| Compound | Symmetry | Theory | Electron effective mass [m0] |
|---|---|---|---|
| CsCaRhF6 | No. 74 | r²SCAN | 1.90 |
| Rb2FeCl2F2 | No. 12 | r2SCAN+U | 0.94 |
| RbCuPuCl5 | No. 15 | r2SCAN+rVV10 | 15.00 |
| Tl2UGeS4 | No. 10 | r2SCAN+rVV10 | 2.40 |
| NaFeO3 | No. 148 | r2SCAN+U | 4.20 |
| K3La2SmS6 | No. 12 | r2SCAN+rVV10 | 0.65 |
| Tl3ScPu2Te6 | No. 12 | r2SCAN+rVV10 | 10.00 |
| Na2PrDyO4 | No. 119 | r²SCAN | 0.41 |
| NaMgHSe | No. 166 | r²SCAN | 0.55 |
| ordered Cs0.75Na0.25Pb | No. 63 | r²SCAN | 0.45 |
| Ag3BiCd2O6 | No. 12 | HSE06 + spin-orbit coupling | 0.34 |
| Ca3GeN3 | No. 148 | r²SCAN | 0.87 |
| Rb2Ce2ZrSe6 | No. 12 | r2SCAN+rVV10 | 1.20 |
| C11H12ClFN2O2 | P-1 | r2SCAN+rVV10 | 6.30 |
| Rb2Se2S | Cmc21 | r2SCAN+rVV10 | 0.55 |
| BaAgAuSiTe4 | No. 5 | r2SCAN+rVV10 | 0.45 |
| Ca2MnV2O8·2H2O | P-1 | r2SCAN+U | 5.20 |
| YIn3S6 | No. 11 | r²SCAN | 0.24 |
| Mg2CoTa2O8 | No. 15 | r2SCAN+U | 8.90 |
| Rb3Pr2HoTe6 | No. 12 | r2SCAN+rVV10 | 0.50 |
| La3VO6 | No. 36 | r2SCAN+U | 2.40 |
| Ag2CuAuF6 | No. 2 | r²SCAN | 4.40 |
| C12H20Cl2N2OPt | No. 2 | r2SCAN+rVV10 | 5.20 |
| Tl2CaHgF6 | No. 2 | r²SCAN | 0.76 |